Simulation summary

KCuZrTe<sub>3</sub> [Cmcm]
functional: r2SCAN+rVV10
V/N: 28.9 Å³ per atom

ZnBeTe2 [P-4m2], (112) surface
functional: r2SCAN
surface energy: 0.35 J/m2

GeMoO5 [P4/n]
functional: r2SCAN
density ρ: 4.74 g/cm3
energy relative to competing phases: 56 meV atom⁻¹
cohesive energy of the solid: 5.29 eV per atom

SmRh<sub>2</sub>Ge<sub>2</sub> [I4/mmm], (112) slab
functional: RPBE
E<sub>ads</sub>(O) from RPBE: 0.07 eV
ΔE_CO* (RPBE): -1.49 eV
DFT-RPBE adsorption energy of atomic oxygen minus that of CO: 1.56 eV